{"compound": "quartz (silica)", "space_group": "P3221, trigonal", "system": "complex formed by a S dopant on an O site and a Ga dopant on a Si site, defect charge +2, C1 point symmetry", "method": "r2SCAN", "S–O bond length at the defect [Å]": 1.598, "total spin moment m_spin [Bohr magnetons]": 1}
{"compound": "hexagonal 2H-WSe2 (P63/mmc) with W sites 4.17% occupied by Tc (6.7×10²⁰ dopants/cm³)", "system": "bulk, neutral dopants in a periodic supercell, pristine r2SCAN+rVV10 lattice constants, C2v site symmetry, SOC neglected", "method": "TASK on r²SCAN+rVV10 geometries", "remark": "not checked against measurements; another form is close in energy, and other methods may prefer it", "calculated mean energy of the in-gap dopant band (majority spin, VBM = 0) [eV]": 0.83, "calculated lowest energy of the dopant-induced majority-spin band in the gap, referenced to the top of the valence band [eV]": 0.67, "calculated upper edge of the majority-spin impurity band in the gap, measured from the valence band maximum [eV]": 0.90, "occupancy of the majority-spin in-gap impurity band [%]": 100, "Tc-projected weight of the in-gap impurity band (majority spin) [%]": 32, "fraction of the majority-spin in-gap impurity band localized on the nearest neighbors of Tc [%]": 15}
{"compound": "amorphous InGaZnO_x (In/Ga/Zn molar ratio 1/2/1)", "system": "O atom (neighbours Ga at 1.85 Å (which has 4 O), Ga at 1.86 Å (5 O), Zn at 2.08 Å (4 O); 3.37 Å from the defect) at an O vacancy with one H 3.9 Å away (charge -1; as H on metal; the missing O was bonded to 1 In and 2 Ga; the metals nearest to the vacant site are In at 1.4 Å, Ga at 1.7 Å, Zn at 2.2 Å, Ga at 2.8 Å and Zn at 3.6 Å)", "method": "r2SCAN", "remark": "such values missed their lab check; a learned potential made the glass; metals trap two of the electrons, and in HSE06 such forms are almost never as stable as charge +1", "electric quadrupole coupling constant C_Q of the O-17 nucleus [MHz]": 4.30, "quadrupolar asymmetry parameter ηQ": 0.60}
{"compound": "non-polar orthorhombic (Pbcn) HfO2 with La on 3.12% of the cation sites, Y on 3.12% of the cation sites and compensating vacancies on 1.56% of the O sites", "system": "stress-free, one quasi-random Hf30LaYO63 cell", "method": "r²SCAN+rVV10", "cell volume divided by the number of cation sites [Å3]": 36.58}
{"compound": "indium phosphide", "system": "complex formed by a P vacancy and a Sn dopant on an In site, charge +1, spin 1/2, about Cs symmetry, nucleus: In with 3 P at 2.55 to 2.58 Å, with the most spin, mean of 2 alike", "method": "PBEsol on HSE06 geometries", "remark": "this charge is never the stable one; the isotropic part lacks core polarization", "¹¹⁵In isotropic hyperfine constant [MHz]": 725, "b(¹¹⁵In) (A∥ = a + 2b) [MHz]": 40.9}
{"compound": "amorphous HfO2 on monolayer WSe2", "system": "Hf atom (bonded to 7 O at 2.05 to 2.50 Å and 1 Cl at 2.38 Å; bonded to the added Cl; 2.8 Å into the amorphous HfO2 from the interface) at an O dangling bond (backed by one Hf) with Cl in place of the O (charge 0; 1.2 Å into the amorphous HfO2 from the interface) in a stack", "method": "r²SCAN ΔSCF on HSE06+D3(BJ) geometries", "remark": "atoms' shifts narrowly missed their lab check; one small model of the interface; the frozen core made Hf's shifts 21% too large in test molecules", "Hf 4f chemical shift from the average binding energy in the bulk-like region of the amorphous HfO2 in the absence of the defect [eV]": 0.04}
{"compound": "alpha-Al2O3", "space_group": "R-3c", "system": "C on O's site next to Ga on Al's site, charge 0, C1 symmetry, local vibrational mode: the only one", "method": "r2SCAN", "remark": "its lab check passed, but had no case like this; may lie within the host's longitudinal optical band", "¹²C→¹³C isotope shift of the harmonic frequency for the defect's C atom [cm-1]": -25.5}
{"compound": "adsorbed SiHI2 on Si-terminated NiSi2(111) carrying 6.1 pre-adsorbed I per nm²", "system": "cell cross-section 1.15 nm^2", "method": "optB88-vdW//rev-vdW-DF2", "remark": "the same calculation in rev-vdW-DF2 missed its lab check on clean surfaces", "formation energy w.r.t. HI(g) + SiH4(g) + H2(g) [eV]": -1.60, "adsorption energy difference from the bare surface (positive if weaker) [eV]": 0.98}
{"compound": "bare WC(0001), ending in W", "system": "ordered monolayer of the amine C8H19N (R-NH2 → RNH2*, R = octyl), 5.47 × 10¹⁴ molecules/cm², 2 per cell", "method": "BEEF-vdW on rev-vdW-DF2 geometries", "remark": "not checked against measurements", "reaction energy per molecule relative to the uncoated surface and gas-phase molecules (negative = favorable) [eV]": -1.01, "WF of the uncoated surface [eV]": 5.09}
{"compound": "model 4 of SiO2 on polar 4H-SiC surfaces", "system": "C atom (bonded to 1 H at 1.08 Å, 1 C at 1.55 Å and 2 Si at 1.85 to 1.93 Å; 1.2 Å from the defect's centre; 1.5 Å into the 4H-SiC from the interface at the Si face (0001) of 4H-SiC) at a regular C-C bond with added 2 F (charge 0; 0.4 Å into the 4H-SiC from the interface at the Si face (0001) of 4H-SiC) in a stack", "method": "HSE06 ΔSCF", "remark": "atoms' shifts narrowly missed their lab check; one small model of the interface; a bond of the stack has broken; the named bond stays whole, and another breaks", "ΔEB(C 1s) relative to the mean EB inside the 4H-SiC without the defect [eV]": 0.45}
{"compound": "amorphous Ga-Zn oxide (Ga:Zn = 5:1)", "system": "O atom (bonded to 3 Ga at 1.80 to 2.13 Å), defect-free, quenched sample 8", "method": "r²SCAN with semicore states", "remark": "such values missed their lab check; a learned potential made the glass", "electric quadrupole coupling constant C_Q of the O-17 nucleus [MHz]": 5.41}
{"compound": "monoclinic HfO2", "space_group": "P21/c", "system": "Nb on Hf's site next to interstitial H, net spin 0 μB at charge +2 and 1 μB at charge +1, in a metastable form at charge +1", "method": "r2SCAN", "remark": "the pair isn't bound at some charges; this method missed its lab check", "E(+2/+1) - E_VBM [eV]": 2.96, "E_CBM - E(+2/+1) [eV]": 1.63}
{"compound": "a-In-Ga-O (cation ratio In:Ga = 3:1)", "system": "O atom (bonded to 2 In and 2 Ga at 1.98 to 2.24 Å), defect-free quenched configuration #7", "method": "r²SCAN with semicore states", "remark": "such values missed their lab check; a learned potential made the glass", "electric quadrupole coupling constant C_Q of the O-17 nucleus [MHz]": -2.62}
{"compound": "amorphous Ga-Zn oxide (Ga:Zn = 1:1)", "system": "O atom (neighbours Ga at 1.86 Å (which has 3 O), Ga at 1.89 Å (4 O), Zn at 1.99 Å (4 O); H at 2.16 Å; 2.16 Å from the defect) at an O vacancy with one H 3.9 Å away (charge -1; as H on metal; the missing O was bonded to 3 Ga; the metals nearest to the vacant site are Ga at 1.3 Å, Ga at 1.5 Å, Zn at 1.8 Å, Zn at 3.2 Å and Zn at 3.3 Å)", "method": "r2SCAN", "remark": "such values missed their lab check; a learned potential made the glass; metals trap two of the electrons", "electric quadrupole coupling constant C_Q of the O-17 nucleus [MHz]": 6.35, "quadrupolar asymmetry parameter ηQ": 0.11}
{"compound": "H_i defect in amorphous In-Hf oxide, cation ratio In:Hf = 5:1", "system": "mean over samples", "method": "r2SCAN", "remark": "a learned potential made the glass; the activation energy is too high, to judge by measurements on In-Ga-Zn oxides", "Em (long-range, from the deepest site), q = +1 [eV]": 1.28}
{"compound": "a-In-Ga-O (cation ratio In:Ga = 1:5)", "system": "Ga atom (neighbours O at 1.81, 1.82, 1.89 and 1.93 Å; nearest metal Ga at 2.79 Å; 2.06 Å from the defect) at an O vacancy (charge +2; the missing O was bonded to 3 Ga; nearest metals Ga at 1.7 Å, Ga at 2.1 Å, Ga at 2.2 Å, Ga at 2.5 Å and Ga at 3.3 Å)", "method": "r2SCAN", "remark": "such values missed their lab check; a learned potential made the glass", "quadrupole interaction constant C_Q of the ⁷¹Ga nucleus [MHz]": 24.6, "quadrupolar asymmetry parameter ηQ": 0.83}
{"compound": "Cl/Si0.5Ge0.5(100)-p(2×2) (buckled dimers) at 4.9 Cl nm⁻², from the clean surface", "system": "removal of one surface atom as SiCl(g), 1.23 nm^2 surface supercell", "method": "HSE06//r²SCAN+rVV10", "remark": "not checked against measurements; an upper bound; its electronic state is in doubt; one random arrangement of the alloy", "removal energy at the easiest site found, with any ligands taken from the surface [eV]": 4.63}
{"compound": "gaseous MoCl2(CO)3", "system": "name: tricarbonyldichloromolybdenum", "method": "binary-encounter-Bethe (BEB) theory on G0W0 levels//ωB97X-D3(BJ)", "remark": "not checked against measurements; a ground state's spin is unsure", "Maxwell-averaged electron ionisation rate coefficient ⟨σv⟩ at Te = 2 eV [m³/s]": 5.8e-16, "Maxwell-averaged electron ionisation rate coefficient ⟨σv⟩ at Te = 3 eV [m³/s]": 4.3e-15, "Maxwell-averaged electron ionisation rate coefficient ⟨σv⟩ at Te = 5 eV [m³/s]": 2.7e-14, "Maxwell-averaged electron ionisation rate coefficient ⟨σv⟩ at Te = 10 eV [m³/s]": 1.4e-13}
{"compound": "wurtzite GaN", "space_group": "P63mc", "system": "Cd on Ga's site next to F on N's site, charge -1, atom: Cd with 3 N at 2.17 to 2.26 Å and 1 F at 2.24 Å, part of the defect", "method": "PBEsol ΔSCF on r²SCAN geometries", "remark": "such values missed their lab check, which had only other elements", "Cd 3d core-level binding energy shift relative to substitutional Cd on the Ga site in charge state -1 [eV]": 0.18}
{"compound": "grain boundary diffusion of Si along the Σ3(112)[1-10] symmetric tilt boundary of fcc Rh", "method": "r2SCAN", "remark": "this method missed its lab check", "activation energy for diffusion along [1-10] (including any defect formation energy) [eV]": 1.78, "activation energy for diffusion along [11-1] (including any defect formation energy) [eV]": 2.21, "change in diffusion activation energy from bulk to boundary (direction of lowest activation energy) [eV]": -1.08, "activation enthalpy of s·δ·Dgb relative to volume diffusion, lowest-energy direction [eV]": -1.49}
{"compound": "cubic yttrium oxide", "system": "complex formed by a H interstitial defect and a Ca dopant on an Y site, most stable geometry for each charge state", "method": "DD-r²SCAN", "remark": "its two charges lie on unlike sites or axes; not checked against measurements", "E(+1/0) - E_VBM [eV]": 1.09, "pressure coefficient of the (+1/0) transition level relative to the valence band maximum [meV/GPa]": -13, "pressure coefficient of the depth of the (+1/0) charge transition level below the conduction band edge [meV/GPa]": 42}
{"compound": "near-interfacial V_O defect (neighbor substitution: 2 Hf → 2 Al) in the all-amorphous HfO2/InGaZnO4 heterostructure", "system": "at a depth of 5.7 Å in amorphous HfO2 from interface 1", "method": "HSE06", "remark": "one site in one model", "net magnetic moment (spin only) in charge state +4 [Bohr magnetons]": 0.00}
{"compound": "γ-InSe (R3m) with 3.12 at.% of the Se sublattice occupied by As (5.3×10^20 cm^-3)", "system": "bulk layered host, neutral dopants in periodic supercell geometry at the site neighboring 3 In (bottom half of the layer in z), lattice held at undoped r2SCAN+rVV10 values, site sym. 3m, w/o SOC", "method": "LAK on r²SCAN+rVV10 geometries", "remark": "the same calculation in HSE06 missed its lab check; another form is close in energy, and other methods may prefer it", "calculated hole-induced band gap change in the pristine host (jellium model, equal carrier density) [eV]": 0.011, "absorption-edge upshift ΔE (undoped host + jellium, same hole concentration p) [eV]": 0.608, "m*_opt (undoped host + jellium, same hole concentration) [m₀]": 0.562, "unscreened plasma frequency ħω_p (undoped host, same hole density, compensating jellium) [eV]": 1.14}
{"compound": "adsorbed layer of atomic hydrogen on the Si-terminated TaSi2(10-12) surface", "system": "9.8 at./nm² of H", "method": "r²SCAN+rVV10 on rescaled rev-vdW-DF2 geometries", "remark": "the same calculation in rev-vdW-DF2 missed its lab check on pure metals; metastable, as a structure with another adatom moved lies lower", "Ē_ads per H atom (½ H2(g) reference, negative = exothermic) [eV]": -0.26}